Calculated properties

1. Si–N bond-breaking reaction of Si(NHSiH3)2(OH)-NHSiH3 (a cluster representing silicon nitride) with HF and HCl in water, 3 further explicit waters, etchant at 1 mol/L, its parts already together, an alternative to the lowest path found, associative path: ωB97M-V/SMD//B3LYP-D4 (remark: this method missed its lab check; ωB97M-V's Si-N barriers are far below those from measured etch rates) Gibbs energy barrier at 25 °C (largest rise from the reactants or any minimum reached first) 27.8 kJ/mol
2. antipolar Pbca phase of HfO2 with 50% of the cations replaced by Zr, layer by layer, in adjacent cation planes normal to the b axis of the ferroelectric phase, stress-free, Hf16Zr16O64 cell: DFT-LDA shortest edge of the pseudocubic cell 4.968 Å, middle edge of the pseudocubic cell 5.016 Å, longest edge of the pseudocubic cell 5.193 Å
3. amorphous-phase InGaZnO4, O atom (bonded to 1 In, 2 Ga and 1 Zn; 2.89 Å from the defect) at an O vacancy (charge 0; the missing O was bonded to 2 In, 1 Ga and 1 Zn; nearest metals In at 1.8 Å, Zn at 1.9 Å, Ga at 2.2 Å, In at 2.7 Å and Zn at 3.2 Å): HSE06 on r²SCAN geometries (remark: such values missed their lab check; a learned potential made the glass) quadrupole coupling C_Q of ¹⁷O -2.87 MHz
4. free pair of neutral silver and cadmium atoms, lowest electronic state found, relative to the separate atoms: scalar-relativistic Hartree-Fock (remark: not checked against measurements) interaction energy (1.4 Å apart) 50.37 eV, interaction energy (1.5 Å apart) 32.93 eV, interaction energy (1.6 Å apart) 21.56 eV, interaction energy (1.8 Å apart) 9.250 eV, interaction energy (2 Å apart) 3.922 eV, interaction energy (2.2 Å apart) 1.596 eV
5. the gas-phase reaction CH3N(CH3)CH2CHCH2 → CH3N(CH3)CHCHCH2 + H: rev-vdW-DF2//PBE0-D3(BJ) (remark: not checked against measurements) reaction enthalpy at 298 K 307.3 kJ/mol
6. short-circuited TiN(111)/Hf0.5Zr0.5O2(001)/TiN(111) capacitor with a polar Pca2_1 film and Ti-terminated electrodes, 10 cation planes thick, ordered alloy, rock-salt TiN strained to fit the film, abrupt single-domain model, polarization counted from cubic fluorite: LDA on r²SCAN+rVV10 geometries (remark: the same calculation in r2SCAN+rVV10 missed its lab check; includes any change in the interface's bonding) change in the electron barrier on polarization switching (pointing away from the electrode minus toward it) 0.26 eV
7. clean Ru(0001), band of the C-H stretch of CH3 bonded to N (the 2nd highest in wavenumber of 5 such; 4 modes per cell) at the reacting site after the step Hf(NMe2)4 → Hf(NMe2)3* + NMe2*, 1.0 nm² cell: GGA-PBEsol (remark: the product may have lower forms) mean length of the stretching bonds 1.113 Å
8. a free-standing (100) film of 8 cation layers cut from tetragonal (P42/nmc) HfO2, indexed on a 3.6 × 3.6 × 5.2 Å cell, with 1 H2O taken up on each face per 37 Å² cell: one-shot HSE06 on r²SCAN+rVV10 orbitals and geometries (remark: not checked against measurements; it may have no barrier to the lower form; sensitive to the arrangement of H; only metastable; the k-mesh can miss a band edge) ionisation energy (face with the higher vacuum level) 8.43 eV, ionisation energy (face with the lower vacuum level) 7.32 eV, electron affinity (face with the higher vacuum level) 2.56 eV, electron affinity (face with the lower vacuum level) 1.46 eV, calculated band gap (counting any surface states) 5.9 eV
9. Si(001)-(2×1):Cl surface with SB steps of the rebonded type, bare only at the reaction site, reaction Br* + H* → HBr(g) (recombinative desorption) at two neighbouring rebonded atoms at a step's foot (Si-Br and Si-H), 4.73 nm² cell: rev-vdW-DF2//r²SCAN+rVV10 (remark: r2SCAN+rVV10 missed its lab check on barriers; the saddle may be that of another motion) activation barrier 2.63 eV, reverse barrier (from the adsorbed products) 0.08 eV, overall barrier (largest rise from any state to a later one, desorption included) 3.14 eV
10. wurtzite ZnO alloyed with Na and Ga at 8.33% and 8.33% of the cation sites, respectively, stress-free, one quasi-random Zn40Na4Ga4O48 cell: HSE06 hybrid DFT (remark: not checked against measurements) static permittivity perpendicular to c (at fixed strain) 8.29, static permittivity along c (at fixed strain) 9.24
11. amorphous Si3N4, surface groups: 4.3 NH2/nm² + 4.3 NH/nm², reaction N-H* + SiH3(NiPr2) → N-SiH2(NiPr2)* + H2 (SiH3(NiPr2) = (diisopropylamino)silane), 1.16 nm² cell: ωB97M-V//r²SCAN+rVV10 (remark: r2SCAN+rVV10 missed its lab check on barriers; a lower path may exist; its edge-sharing tetrahedra may be unusually reactive; one patch of a glass that a learned potential made; the slab has a lower form) activation barrier (from the adsorbed state) 1.56 eV, transition-state energy (relative to the separated reactants) 0.78 eV
12. electron-induced heterolytic cleavage Si2H5 → SiH3SiH⁺ + H⁻ in the gas phase: PBE0-D3(BJ)//ωB97X-D3(BJ) (remark: not checked against measurements) thermochemical threshold energy at 0 K 10.66 eV
13. NaHg2 (P6/mmm), r2SCAN structure: LAK + Boltzmann transport with a constant mean free path (remark: the same calculation in r2SCAN missed its lab check; the lattice has imaginary phonons at 295 K in one or more functionals; a component's sign depends on the scattering that is assumed) ordinary weak-field Hall coefficient at 295 K (negative if electron-like) (field along a) -0.983 ×10⁻¹⁰ m³/C, ordinary weak-field Hall coefficient at 295 K (negative if electron-like) (field along c) -0.140 ×10⁻¹⁰ m³/C, ordinary weak-field Hall coefficient at 295 K (negative if electron-like) (averaged over directions) -0.702 ×10⁻¹⁰ m³/C
14. free pair of neutral antimony and tantalum atoms, lowest electronic state found, head-on collision, by centre-of-mass energy: scalar-relativistic CCSD(T) (remark: not checked against measurements; lacks spin-orbit coupling, which matters here) distance of closest approach (at 1 eV) 2.009 Å, distance of closest approach (at 3 eV) 1.931 Å, distance of closest approach (at 10 eV) 1.769 Å, distance of closest approach (at 30 eV) 1.542 Å, distance of closest approach (at 100 eV) 1.251 Å
15. C-type scandia, La_Sc, on the 8a site with 6 O neighbours at a mean 2.12 Å: r²SCAN with HSE06 band edges + a polaron self-interaction correction (remark: less sure for a partly filled d or f shell; the host's gap may be too narrow) transition level above valence band (+1/0) 0.68 eV, transition level below conduction band (+1/0) 5.01 eV
16. wurtzite AlN (P63mc), O on N's site next to a vacancy of N, in its lowest form at each charge: HSE06 hybrid DFT (remark: not checked against measurements) relaxation volume (charge -1, Fermi level at the valence band top) 1.9 Å³, relaxation volume (charge -1, Fermi level at the conduction band bottom) -5.1 Å³, slope of the formation energy with tensile biaxial strain in the (001) plane (charge -1, Fermi level at the valence band top) 3 meV/%, slope of the formation energy with tensile strain under uniaxial stress along [100] (charge -1, Fermi level at the valence band top, minimum over orientations) -39 meV/%, slope of the formation energy with tensile strain under uniaxial stress along [100] (charge -1, Fermi level at the valence band top, maximum over orientations) 21 meV/%
17. substitutional Si on the Ni site at the NiAl(110)/Ru(0001) coincidence interface, substituting for Ni 0.8 Å from the interface plane, one solute atom per 0.93 nm², matched at 8:15 surface cells, rotated by 30°, Ru strained by -0.2% and -2.2%: r2SCAN meta-GGA (remark: not checked against measurements; an idealized interface, with no sites tried inside the Ru) segregation energy from a substitutional site in bulk NiAl (negative if bound) -1.84 eV
18. Ti5Si3 (P63/mcm), interstitial O, under 1 bar each of H2O and H2, if no compound forms: PBEsol on rescaled r²SCAN geometries (remark: not checked against measurements; beyond the dilute limit, so only a formal value) log10 of the solubility in O atoms per host atom (100 °C) 41.1, log10 of the solubility in O atoms per host atom (400 °C) 21.6, log10 of the solubility in O atoms per host atom (800 °C) 12.7
19. Heusler Cu2HfAl (Fm-3m), r2SCAN structure: r²SCAN + Boltzmann transport with a constant mean free path (remark: not checked against measurements) transverse orbital magnetoresistance Δρ/ρ (averaged over three axes, with field times mean free path at 100 T nm) 0.20 %, transverse orbital magnetoresistance Δρ/ρ (averaged over three axes, with field times mean free path at 1000 T nm) 10 %, longitudinal orbital magnetoresistance Δρ/ρ (averaged over three axes, with field times mean free path at 100 T nm) 0.28 %, longitudinal orbital magnetoresistance Δρ/ρ (averaged over three axes, with field times mean free path at 1000 T nm) 14 %
20. polar orthorhombic (Pca21) Hf0.5Zr0.5O2 with Sr on 3.12% of the cation sites and compensating vacancies on 1.56% of the O sites, (001) film at +3% biaxial strain, one quasi-random Zr16Hf15SrO63 cell: r²SCAN+rVV10 (remark: not checked against measurements) mean static permittivity (at fixed strain) 27.8, static permittivity normal to the film (at fixed strain) 29.3, mean optical permittivity 4.81, static permittivity along the long axis a (at fixed strain) 21.8, static permittivity along b (at fixed strain) 32.2, static permittivity along the polar axis c (at fixed strain) 29.3
21. cubic SiC (3C, F-43m) with 6.25% of the silicon atoms replaced by phosphorus (3.0×10²¹ cm⁻³), periodic array of neutral dopants, at the undoped r2SCAN lattice, no spin-orbit coupling: TASK on r²SCAN geometries (remark: the same calculation in HSE06 missed its lab check) optical effective mass (undoped host with as many electrons in rigid bands) 0.385 m_e, unscreened plasma energy (undoped host with as many electrons in rigid bands) 3.29 eV
22. elementary step C2H2_ad → 2 CH_ad on Ir(111) with a C precoverage of 3.9 × 10¹⁴ atoms/cm², 1.03 nm² cell: harmonic transition-state theory on r²SCAN+rVV10//rev-vdW-DF2 (remark: the same calculation in rev-vdW-DF2 missed its lab check on clean surfaces' barriers; the search may have missed a lower arrangement of the layer; the barrier may be far too high, as the top wasn't joined to the reactant; any barrier to entering the layer is left out; no saddle, as the path falls straight to the products) log10 of the reaction probability per collision from the gas (300 °C, if the layer doesn't block it) 0.0
23. Gd-doped wurtzite GaN with Gd on 33.3% of cation sites, (0001) film at -2% biaxial strain, one quasi-random Ga32Gd16N48 cell: r²SCAN+rVV10 (remark: not checked against measurements) longitudinal sound speed along c at open circuit 6.06 km/s
24. amorphous indium gallium zinc oxide with an atomic ratio of In:Ga:Zn = 1:3:6, O atom (neighbours Zn at 1.91 Å (which has 3 O), Zn at 1.93 Å (4 O), Zn at 2.00 Å (4 O), Zn at 2.01 Å (3 O); 3.84 Å from the defect) at an O vacancy holding one H (charge 0; as H on metal; the missing O was bonded to 1 Ga and 3 Zn; nearest metals Zn at 1.8 Å, Ga at 1.9 Å, Zn at 2.2 Å, Zn at 2.7 Å and Zn at 3.5 Å): HSE06 on r²SCAN geometries (remark: a learned potential made the glass; it may ionize in a larger cell; this form is never the stable one in HSE06) net s spin on the atom (in its PAW sphere) 0.011 electrons, net p spin on the atom (in its PAW sphere) 0.060 electrons
25. a parallel bilayer of BN in Ab Bc stacking, sites lettered from the bottom, anions in capitals: HSE06 on r²SCAN+rVV10 geometries (remark: not checked against measurements; the conduction edge is a shallow state that may depend on the vacuum's width) conduction band minimum relative to the vacuum above (at Γ) -0.759 eV, share of the conduction band minimum on layer 1 from the bottom 43 %, share of the conduction band minimum on layer 2 from the bottom 57 %
26. α-aluminum oxide, Sn_Al, charge +1: HSE06 hybrid DFT on-site force constant of Sn (softest direction) 31.4 eV/Å², on-site force constant of Sn (intermediate direction) 38.5 eV/Å², on-site force constant of Sn (stiffest direction) 38.5 eV/Å²
27. clean GaN(0001)-2×2 with Ga adatoms, reaction N2H4(g) → NH2* + NH2* (dissociative adsorption; NH2 goes to the Ga rest atom and NH2 to the Ga adatom) at an adatom and the nearest rest atom (bare Ga and bare Ga), 1.05 nm² cell: transition-state theory on r²SCAN+rVV10 (remark: this method missed its lab check on barriers) log10 of the rate constant of crossing the barrier in s⁻¹ (from the adsorbed state, 700 °C) 7.8, log10 of the rate constant of crossing the barrier in s⁻¹ (from the adsorbed state, 900 °C) 8.8, log10 of the rate constant of crossing the barrier in s⁻¹ (from the adsorbed state, 1100 °C) 9.5
28. cation-deficient wurtzite Ga0.75Sc0.25N with 4.17% of cation sites vacant to compensate O on 12.5% of anion sites, stress-free, one quasi-random Ga34Sc12N42O6 cell: HSE06 hybrid DFT (remark: the same calculation in r2SCAN+rVV10 missed its lab check) optical permittivity perpendicular to c 4.99, optical permittivity along c 5.02
29. polar orthorhombic (Pca21) ZrO2 with Lu on 6.25% of the cation sites and Ta on 6.25% of the cation sites, stress-free, one quasi-random Zr28Lu2Ta2O64 cell, uniform polarization reversal through the tetragonal structure: HSE06 on r²SCAN+rVV10 geometries (remark: not checked against measurements; probably an upper bound) switching barrier 40.0 meV per formula unit
30. Al(C2H5)2(dmap) adsorbed on Al-terminated θ-CuAl2(001), dmap: 1-dimethylamino-2-propoxide: detailed balance with unit sticking on rev-vdW-DF2 (remark: this method missed its lab check on binding energies) log10 of the desorption rate constant in s⁻¹ (200 °C) 0.4, log10 of the desorption rate constant in s⁻¹ (300 °C) 3.6, log10 of the desorption rate constant in s⁻¹ (400 °C) 5.8
31. amorphous porous organosilicate (SiCOH) with a 2:3 molar ratio of methyl groups to silicon (Si27C18O45H54 structural model), reaction Si-CH3 + NH3 → Si-NH2 + CH4 of one molecule with one Si-CH3 bond, mean over 3 typical bonds: r²SCAN on r²SCAN+rVV10 geometries (remark: barely checked against measurements; the glass is a bond-switching model; probably about 0.2 eV too low, to judge by coupled cluster on molecules) transition-state energy (relative to the free gas and the empty glass) 2.32 eV, activation barrier (from the molecule's lowest state beside the bond) 2.51 eV
32. Pd3Pb2Te2 (Pmmn), r2SCAN structure, axes a < c < b: r²SCAN with spin–orbit coupling + Boltzmann transport with a constant mean free path (remark: the same calculation in r2SCAN missed its lab check) ordinary weak-field Hall coefficient at 295 K (negative if electron-like) (field along a) 2.71 ×10⁻¹⁰ m³/C, ordinary weak-field Hall coefficient at 295 K (negative if electron-like) (field along b) -6.68 ×10⁻¹⁰ m³/C, ordinary weak-field Hall coefficient at 295 K (negative if electron-like) (field along c) -5.83 ×10⁻¹⁰ m³/C, ordinary weak-field Hall coefficient at 295 K (negative if electron-like) (averaged over directions) -3.27 ×10⁻¹⁰ m³/C